DFT results

According to r2SCAN, an O atom (bonded to 2 In, 1 Ga and 1 Zn; 2.97 Å from the defect) at an O vacancy holding one H (charge -1; as H on metal; the missing O was bonded to 3 In and 1 Zn; nearest metals Zn at 1.7 Å, In at 2.0 Å, In at 2.3 Å, In at 2.3 Å and Zn at 3.0 Å) in amorphous InGaZnO4 (remark: not checked against measurements; a learned potential made the glass; it may ionize in a larger cell; metals trap two of the electrons, and in HSE06 such forms are almost never as stable as charge +1; without the cell's charged background, about 0.2 eV higher per unit of positive charge; with the core hole its sign may differ) has an initial-state O 1s core-level shift (CLS) from the mean O binding energy in the defect-free film of 0.01 eV and an O 1s binding energy shift without final-state effects, relative to the same atom in the absence of the defect of -0.06 eV.